At the r²SCAN level, Hf2AuZn (space group P4/mmm) shows an E_f of -0.32 eV atom⁻¹.
At the r2SCAN shifted to the HSE06 gap level, Ba(SeH)F (space group Amm2) shows a n (E ∥ a, λ = 589 nm) of 1.90, a refractive index nb at 589 nm of 1.93 and a refractive index along the c axis at 589 nm of 1.91.